SnAu6Mg2 [C2/m, No. 12] by r²SCAN (remark: elastically unstable) → 11 component of the elastic stiffness tensor in Voigt notation 160 GPa, 12 component of the elastic stiffness tensor in Voigt notation 74.9 GPa, 13 component of the elastic stiffness tensor in Voigt notation 101 GPa, 22 component of the elastic stiffness tensor in Voigt notation 157 GPa, 23 component of the elastic stiffness tensor in Voigt notation 84.1 GPa, 33 component of the elastic stiffness tensor in Voigt notation 136 GPa
SnYKBr6 [P-31c, No. 163] by r2SCAN+rVV10 shifted to the HSE06 gap → n(0) 1.92, electronic part of the relative permittivity (εel) 3.70, index of refraction at 589 nm 2.00, long-wavelength Δn 0.063, double refraction for 589 nm light 0.079, Abbe coefficient 17
La4Sr3O9 [R3, No. 146] by r²SCAN → electronic band gap at the r2SCAN level without SOC 3.53 eV
Al2MgCa4 [R-3m, No. 166] by r²SCAN → plasma frequency 1.83 eV, Fermi velocity vF (rms) 2.14 ×10⁵ m/s, ρ·λ 38.0 ×10⁻¹⁶ Ω m², minimum plasma energy ħω_p 1.80 eV, Drude plasma energy (maximum over directions) 1.85 eV, resistivity scaling figure of merit ρλ for the best axis 37.1 ×10⁻¹⁶ Ω m²
SnAg3Se3 [R-3, No. 148] by r²SCAN → average volume per atom 23.8 Å3/atom
AlCuLa2S5 [Cmc2_1, No. 36] by r²SCAN → electron band mass 0.82 mₑ
Al11PdCa [C2/m, No. 12] by r²SCAN → PDOS(EF) of calcium 3d orbitals per eV per atom of Ca 0.27, PDOS(EF) of palladium 4d orbitals per eV per atom of Pd 0.19, PDOS(EF) of aluminum 3p orbitals per eV per atom of Al 0.24
Zn2MnTaO6 [P1] by r2SCAN+U → pressure derivative of the band gap -24.4 meV/GPa, calculated hydrostatic deformation potential of the gap (dE_g/dlnV) 4.18 eV, calculated direct band gap deformation potential ∂Eg,dir/∂ln V 4.24 eV, d(log moment)/d(log volume) 0.29, inverse volume compressibility 171 GPa
VCrO3 [R-3, No. 148] by r2SCAN+SOC → local orbital moment on Cr for spin quantisation along the c axis -0.024 μ_B, local orbital moment on V for spin quantisation along the c axis -0.024 μ_B, chromium orbital moment m_orb for S ∥ a -0.023 μ_B, vanadium orbital moment m_orb for S ∥ a -0.032 μ_B
CuSbSe [Pnma] by r²SCAN → imaginary part of the interband dielectric function at 0.5 eV 10, imaginary part of the interband dielectric function at 0.75 eV 8.1, imaginary part of the interband dielectric function at 1 eV 8.4, imaginary part of the interband dielectric function at 1.25 eV 9.8, imaginary part of the interband dielectric function at 1.5 eV 9.1, imaginary part of the interband dielectric function at 2 eV 11
PuCeAs2 [P4/mmm, No. 123] by r2SCAN+rVV10 → density of states at the Fermi level 0.75 per eV per atom
AcGeF7 [P2_1/m, No. 11] by r²SCAN → density-of-states mass of conduction electrons 0.61 mₑ, effective conduction band density of states (300 K) 1.2e+19 per cm³, energy difference between the first and second conduction bands 0.80 eV, hole effective mass mh* 4.3 mₑ, mdh* 13 mₑ, hole effective density of states (Nv) at 300 K 1.1e+21 per cm³
SnCuBiSe3 [P2_1/m, No. 11] by r2SCAN shifted to the HSE06 gap+SOC → n(0) 4.77, electronic part of the relative permittivity (εel) 22.7, index of refraction at 589 nm 4.43, long-wavelength Δn 1.166, double refraction for 589 nm light 0.476, threshold energy for direct absorption of 1 per micrometer 0.85 eV
thallium hexafluorogermanate [P-3m1, No. 164] by HSE06 → calculated lowest direct bandgap 6.05 eV, calculated band gap with SOC 5.80 eV, calculated direct gap Eg,dir with spin-orbit coupling included 5.83 eV
YScZnIn [F-43m] by r²SCAN (remark: metallic, and in good metals electrons carry most of the heat) → bulk/shear modulus ratio 1.89, longitudinal sound velocity vL 4.56 km/s, vt 2.54 km/s, average sound velocity 2.83 km/s, ΘD 298 K, minimum lattice thermal conductivity 0.67 W/mK
AuCu5Sc6 [Cmmm, No. 65] by r²SCAN → width of the hyperbolic region 0.00 eV, average imaginary part of the interband relative permittivity (800–2500 nm) 23